Simulation summary

[HSE06] sodium carbonate in C2: calculated band gap = 6.1 eV
[r2SCAN] Nb4Sn2CH in P-3m1: mass density = 8.29 g cm⁻³, formation energy with respect to competing phases = 76 meV/atom, cohesive energy = 5.58 eV/atom, density of states at the Fermi energy = 0.39 per eV per atom
[r2SCAN] LuZn4 in I4/mmm: minimum optical vibrational frequency = 81 cm⁻¹, frequency of the highest optical mode at q = 0 neglecting LO–TO splitting = 251 cm⁻¹, vibrational frequency of Lu with all other atoms fixed = 73 cm⁻¹
[r2SCAN] Y5Pt3 in P63/mcm: current spin polarization P (majority minus minority) = 0.0 %, smallest principal value of the plasma frequency tensor = 2.04 eV, maximum plasma frequency over all directions = 3.15 eV, ρλ product = 20.9 10⁻¹⁶ Ω m², best-axis ρλ product = 13.1 10⁻¹⁶ Ω m², worst-axis ρλ product = 29.6 10⁻¹⁶ Ω m²
[r²SCAN+rVV10] Pb2ThSe4 in I-42d: minimum optical vibrational frequency = 30 cm⁻¹, highest phonon frequency at Γ with the non-analytical term correction = 185 cm⁻¹
[HSE06] Tl2TiO3 in P21/m: calculated minimum direct band gap = 3.12 eV, calculated energy gap including spin-orbit interaction = 2.82 eV
[at 1064 nm, r²SCAN carried to HSE06's gap by Miller's rule] KCd2AlO4 in I-42m, wavelength: 1064: d_eff (1064 nm, best phase-matching direction) = 1.56 pm/V, NLO FOM d²/n³ (phase-matched, 1064 nm) = 0.36 pm²/V², powder d_eff (λ = 1064 nm) = 1.52 pm/V, maximum SHG coefficient d for parallel pump and harmonic polarizations at 1064 nm = 2.08 pm/V
[PBEsol] Zr2MoTc3 in R-3m: calculated band gap = 0.0 eV
[r²SCAN+rVV10] Sr2YSbO6 in Fm-3m: V/N = 14 Å³/atom
[linear response in PBEsol] ScRu2 in P63/mmc: λ_ep = 0.80
[r2SCAN] LiLuS2 in I41/amd: incompressibility = 61 GPa
[r2SCAN] Ca(SCN)2 in Pm: formation energy = -0.5 eV/atom